Crystal, Symmetry, System, Method, Result
NiPdO2, Pmna, -, r2SCAN+U, calculated density 6.96 g/cm³; energy above the convex hull of competing phases 93 meV/atom
ZnPd3O7, #148, temperature: 300, r²SCAN, "maximum directional lattice thermal conductivity at 300 K from the Boltzmann transport equation with r2SCAN 51.76 W/mK; direction-averaged phonon thermal conductivity of the isotopically pure crystal at 300 K from the Boltzmann transport equation with r2SCAN 38.87 W/mK; four-phonon scattering rate of heat-carrying phonons normalized to their total rate at 300 K (Boltzmann equation, r2SCAN functional) 6.0 %; mean free path above which phonons carry half of the heat at 300 K (Boltzmann transport, r²SCAN) 252.0 nm; a-axis lattice thermal conductivity at 300 K (r2SCAN, phonon BTE) 51.76 W/mK; phonon thermal conductivity along b at 300 K from r²SCAN Boltzmann transport calculations 51.76 W/mK"